First-principles data

We ran r2SCAN + Landauer transport on the Σ3 (552)/(112)[1-10] asymmetric tilt grain boundary in CsCl-type IrAl (remark: this method missed its lab check on pure metals' clean boundaries; may not be converged) and found that its specific resistance is 7.05 fΩ m², its R̄ (incident from (552) grain) is 68.7 %, its R̄ (incident from (112) grain) is 68.6 % and its ballistic Landauer conductance per unit area is 0.09730 ×10¹⁵ S/m².
We ran DFT (PBEsol) on Cu at the Σ19 (116)[1-10] symmetric tilt grain boundary in bcc Mo (one solute atom per 0.61 nm²) (remark: only its sign in r2SCAN was checked against measurements) and found that its Rice-Wang strengthening energy per solute atom (positive = strengthening, negative = embrittling), solute left at its as-cleaved site is -0.31 eV.
We ran ωB97M-V//ωB97X-D3(BJ) on BCl3 + CH3OH → BCl2OCH3 + HCl (gas-phase protonolysis) and found that its 298 K reaction enthalpy is -69.7 kJ mol⁻¹, its Gibbs free energy change for the reaction at 100 °C and 1 bar is -66.4 kJ mol⁻¹, its Gibbs free energy change for the reaction at 200 °C and 1 bar is -65.5 kJ mol⁻¹, its Gibbs free energy change for the reaction at 300 °C and 1 bar is -64.6 kJ mol⁻¹ and its Gibbs free energy change for the reaction at 400 °C and 1 bar is -63.8 kJ mol⁻¹.
When Zn substituting for Al at the Σ5 (310)[001] symmetric tilt grain boundary in NiAl with the CsCl structure (A = 0.78 nm² per solute) is calculated with DFT (PBEsol) (remark: not checked against measurements), the Rice-Wang ΔW_sep per solute, most favorable free-surface site on either side of the fracture (< 0 embrittling) is -0.13 eV.